Simulation summary

## Ba2ZrSnO6 (P4/mmm), +1% biaxial strain in the (001) plane
rSCAN results
CBM effective mass: 0.32 m_e

## ordered Hg₀.₂Zn₀.₈Te (I-4, #82)
Stillinger-Weber (force field) results
C44: 21.86 GPa
isotropic Poisson ratio (VRH): 0.334
longitudinal wave speed cL in a polycrystal: 3.491 km/s
transverse elastic wave velocity in the polycrystal: 1.744 km/s
θD^el: 188.8 K